DFT results

| Formula | Method | Remark | Result |
|---|---|---|---|
| individual Cu adatom on a one-atom-thick Zn overlayer lattice-matched to its Cu(100) substrate | GGA-PBEsol | not checked against measurements; the added element's arrangement is assumed | lowest hopping diffusion barrier 0.183 eV; activation barrier for atomic exchange between the adatom and the surface layer 0.249 eV |
| a single Ir adatom on Ir(111) under 1.5% of biaxial compression | RPBE | not checked against measurements | lowest hopping diffusion barrier 0.319 eV |
| single Cu adatom on 1 ML pseudomorphic Co/Ru(0001) | r2SCAN+rVV10 | not checked against measurements; a lower site may have been missed; the program warned about an electronic state; the added element's arrangement is assumed | lowest hopping diffusion barrier 0.110 eV |
| isolated Cu adatom on Co(0001) whose top layer contains Ga at a fraction of 1/4 | RPBE | not checked against measurements; the added element's arrangement is assumed | lowest hopping diffusion barrier 0.332 eV |